First-principles data

GGA-PBEsol gives Au₂TiSe₃ (space group Imm2) a volume of 23.3 Å³/atom.
r2SCAN-L gives Pt₅Al (space group P6̄2m) a volume of 15.4 Å³/atom.